Calculated properties

A (0001)-oriented surface of hexagonal diamond Sn [P6₃/mmc, #194] (15.1 Å film with H-terminated surfaces) was studied in LDA, where its average DOS within approximately ±0.2 eV of the Fermi level equals 0.026 states/eV per atom and its γ (relative to bulk and molecular H₂) equals 0.355 J m⁻².

The (10-10) surface of CaGe2 [P63mc] (13.8 Å film) was studied in PBEsol, where its average DOS within approximately ±0.2 eV of the Fermi level equals 0.197 states/eV per atom.

NbSSe [P3̄m1, #164] was studied in optB88-vdW, where its average DOS within approximately ±0.2 eV of the Fermi level equals 0.902 states/eV per atom.

A (111) slab of Al (thickness of about 12 Å, with substitution of the outermost Al by Sb) was studied in r2SCAN (remark: doubtful), where its average DOS within approximately ±0.2 eV of the Fermi level equals 0.380 states/eV per atom.